Calculated properties

| Compound | Space group | Functional | Remark | Result |
|---|---|---|---|---|
| Ir1 Ni1 Sr1 | Imma, No. 74 | GGA-PBEsol | without LO-TO splitting | maximum zone-center phonon frequency (no LO-TO splitting) 204 1/cm |
| P1 Rb1 Zn1 | P-6m2, No. 187 | GGA-PBEsol | - | bulk modulus 40 GPa |